Q: What does r²SCAN give for an O atom (neighbours Ga at 1.89 Å (which has 4 O), Ga at 2.05 Å (5 O), In at 2.32 Å (5 O), In at 2.35 Å (5 O); 2.8 Å from the defect) at an O vacancy (charge 0; the missing O was bonded to 3 In and 1 Zn; nearest metals Zn at 1.6 Å, In at 1.6 Å, In at 2.3 Å, In at 2.5 Å and Ga at 3.6 Å) in InGaZnO4 in the amorphous state (remark: such values missed their lab check; a learned potential made the glass)?
A: The quadrupole coupling C_Q of ¹⁷O is 2.44 MHz and the field-gradient asymmetry η is 0.70.

Task: estimate the LAK on r2SCAN geometries result for an O atom (bonded to 2 In and 2 Zn; 2.73 Å from the defect) at interstitial H (charge -1; as a hydroxyl; nearest metals Zn at 2.5 Å, Zn at 2.6 Å, In at 2.6 Å, In at 2.6 Å and In at 2.8 Å) in amorphous In-Zn oxide (In:Zn = 2:1) (remark: such values missed their lab check; a learned potential made the glass; it may ionize in a larger cell; metals trap two of the electrons, and in HSE06 such forms are almost never as stable as charge +1; includes a lasting rearrangement of the glass).
Answer: quadrupole coupling C_Q of ¹⁷O 1.68 MHz

Q: What does r²SCAN give for an O atom (bonded to 3 In and 1 Zn; 3.73 Å from the defect) at interstitial H (charge -1; as a hydroxyl; nearest metals Zn at 2.5 Å, In at 2.6 Å, In at 2.6 Å, In at 3.0 Å and In at 3.3 Å) in a-InGaZnO (In:Ga:Zn = 10:1:1) (remark: such values missed their lab check; a learned potential made the glass; it may ionize in a larger cell; metals trap two of the electrons, and in HSE06 such forms are almost never as stable as charge +1)?
A: The quadrupole coupling C_Q of ¹⁷O is -0.88 MHz and the field-gradient asymmetry η is 0.75.

Q: What does r²SCAN give for an O atom (bonded to 3 In and 1 Zn; 3.75 Å from the defect) at an O vacancy (charge +2; the missing O was bonded to 2 In, 1 Ga and 1 Zn; nearest metals Zn at 2.2 Å, Ga at 2.4 Å, In at 2.4 Å, In at 2.6 Å and Zn at 3.5 Å) in a-InGaZnO (In:Ga:Zn = 2:1:1) (remark: such values missed their lab check; a learned potential made the glass)?
A: The quadrupole coupling C_Q of ¹⁷O is 3.24 MHz and the field-gradient asymmetry η is 0.51.